At the DFT-LDA level, a neutral C monovacancy (V_C) (site 2 of 4) in Ge2Si3C2 (Cm, no. 8) (42-atom supercell, referenced to the pure elements) (remark: doubtful: it includes the strain energy of another functional's geometry) shows a defect formation energy of -0.45 eV. According to HISS, the La2BiTe(101) surface (I41/amd, no. 141) (11.6 Å thick layer) (remark: doubtful: it includes the strain energy of another functional's geometry) has a surface energy of 0.75 J/m². At the r2SCAN meta-GGA level, the Mg5Rh6Cu(001) surface (Immm, no. 71) (13.0 Å thick layer) shows a work function of 4.26 eV. According to r2SCAN meta-GGA, Cu4Si (I4/m, no. 87) has a volume of 11.6 Å³ per atom.